Calculated properties

formula  symmetry  system  functional  V/N [Å^3/atom]
ZnMgSSe  R3m  +1% isotropic strain within the (10-10) plane  AM05  23
Cu2HPSe4  P1  -  r²SCAN  20